Computed values

crystal  space group  theory  result
hexagonal Hf2InN  P6_3/mmc  LDA  formation energy -1.26 eV per atom
YS2  P21/c  r2SCAN  net magnetic moment 0.00 μB per atom
BiCuPdS3  P212121  HSE06  calculated least direct gap 1.30 eV; calculated band gap with spin-orbit coupling 1.09 eV
YAuAl  Pnma  r2SCAN  net magnetic moment 0.00 μB per atom